First-principles data

Task: estimate the LAK result for Ti6In2C in Fm-3m.
Answer: electronic DOS in a window of about ±0.2 eV centered on the Fermi energy 0.632 states/eV per atom, spin polarization near the Fermi level -21.73 % and maximum local spin moment 0.799 Bohr magnetons

Q: What does SG4 give for HgGaSbTe in R3m?
A: The E_form is -0.1 eV atom⁻¹.

Task: estimate the r2SCAN+rVV10 result for TiRu4In in F-43m.
Answer: electronic DOS in a window of about ±0.2 eV centered on the Fermi energy 1.052 states/eV per atom

Q: What does HSE06 give for Co2PtAl3 in Cmmm?
A: The calculated energy gap is 0.0 eV.